Calculated properties

PBEsol gives TiHfCr4 (space group F-43m) a lowest zone-center optical phonon frequency (negative if imaginary) of 177.7 cm⁻¹.
SOGGA gives BiIn4P3 (space group #38) (on the lattice of In4As3Bi) a lowest zone-center optical phonon frequency (negative if imaginary) of 21.38 cm⁻¹.
r2SCAN gives AlGaO6W (space group #163) (on the lattice of InAlWO6) a lowest zone-center optical phonon frequency (negative if imaginary) of -100.7 cm⁻¹, a relative permittivity ε_r (electronic contribution, averaged over directions) of 4.920, a zero-frequency electronic refractive index (directional average) of 2.218 and an optical birefringence (extraordinary minus ordinary) of -0.120.
PBEsol predicts that CaGe3Rh (space group #107) has a lowest zone-center optical phonon frequency (negative if imaginary) of 98.83 cm⁻¹, a ρ_ab (phonon-limited, 300 K) of 32.76 micro-ohm cm, a ρ_ph(300 K) along c of 23.64 micro-ohm cm, an electron-phonon coupling constant λ of 0.489 and an electronic MFP λ_e (T = 300 K) of 6.756 nm.